formula  symmetry  method  magnetization M [μB/atom]
BaSrCrWO6  F-43m  r2SCAN meta-GGA  0.2
CuBe4 intermetallic  #82  r2SCAN meta-GGA  0.0
CaCo5O10 (calcium cobalt oxide)  #2  r2SCAN+U  0.0
O2SbTl  #9  r2SCAN meta-GGA  0.0
K3TlF6 (potassium thallium fluoride)  #14  r2SCAN+rVV10  0.0
CaGeO3 perovskite  Pnma  r2SCAN meta-GGA  0.0
NaSrScBr6 (sodium strontium scandium bromide)  #163  HSE06 hybrid DFT  0.0
NaO8SbW2  #1  r2SCAN+rVV10  0.0
As3Bi8PbSb4  #160  r2SCAN+rVV10  0.0
CuMg3O4 (copper magnesium oxide)  #139  r2SCAN+U  0.0
Co5Pt4 intermetallic  #139  r2SCAN meta-GGA  1.3
ordered Sc1.5In0.5N  #194  r2SCAN meta-GGA  0.0
Co17Al15 intermetallic  #225  r2SCAN meta-GGA  0.0